Computed values

| Formula | System | Theory | Remark | Smallest bonded Ti–O distance [angstrom] | Longest Ti–O bond [angstrom] |
|---|---|---|---|---|---|
| hydroxylated anatase TiO2 (001) facet with 4.7 singly coordinated OH groups per nm² | surface Ti atom (bonded to 6 O; 1.5 Å below the adsorbate-free surface's top heavy atom) beside the adsorbed product of the step O-H* + Ti(OMe)4 → O-Ti(OMe)3* + MeOH, coverage 0.78 per nm² | r2SCAN+rVV10 | the real surface's full reconstruction is left out; the product may have lower forms | 1.77 | 2.37 |